Simulation summary

Ba3Sr2Pt, (100) slab, ≈9-Å-thick layer with the outermost Ba substituted by Rb, indices in the ordered crystal's lattice basis / hybrid DFT (HSE06) / DOS near E_F (about ±0.2 eV): 0.726 states/eV per atom
Ir4Zn5, (110) slab, film thickness ~11 Å, {100}-oriented with respect to the parent cubic axes, Cd in place of the outermost Zn / DFT (PBEsol) / DOS near E_F (about ±0.2 eV): 0.916 states/eV per atom
FeCoNi2 (11-20) surface [P-3m1], 3.7-Å-thick slab / r2SCAN+rVV10 / DOS near E_F (about ±0.2 eV): 0.905 states/eV per atom / spin polarisation of the electronic states near the Fermi level: -67.16 % / largest single-site spin moment (m_max): 3.177 Bohr magnetons
Pt4PdNi5 (110) surface [P4/mmm], 7.6-Å-thick slab / DFT (PBEsol) / DOS near E_F (about ±0.2 eV): 1.641 states/eV per atom / spin polarisation of the electronic states near the Fermi level: -52.90 % / largest single-site spin moment (m_max): 0.788 Bohr magnetons
YAlSi (10-10) surface [P-62m], 6.0-Å-thick slab / hybrid DFT (HSE06) / DOS near E_F (about ±0.2 eV): 0.297 states/eV per atom
TaB2 [I41/amd] / DFT (r2SCAN) / DOS near E_F (about ±0.2 eV): 0.290 states/eV per atom
WMo2O6 (100) surface [P42/mnm], 4.9-Å-thick slab / HSE03 / DOS near E_F (about ±0.2 eV): 0.452 states/eV per atom
BaCoRhGe2 (100) surface [I-4m2], 4.1-Å-thick slab / DFT-LDA / DOS near E_F (about ±0.2 eV): 0.714 states/eV per atom
Pt3Sn4 (001) surface [C2/m], 5.4-Å-thick slab / hybrid DFT (HSE06) (remark: doubtful) / DOS near E_F (about ±0.2 eV): 0.505 states/eV per atom
Y2Rh3Si (10-10) surface [P63/mmc], 14.2-Å-thick slab / r2SCAN+SOC / DOS near E_F (about ±0.2 eV): 0.557 states/eV per atom
Cu2InSi [P21/m] / DFT (r2SCAN) / DOS near E_F (about ±0.2 eV): 0.274 states/eV per atom
Y6Bi5Te [C2/m], (010) surface, 13.2 Å film / hybrid DFT (HSE06) / DOS near E_F (about ±0.2 eV): 0.274 states/eV per atom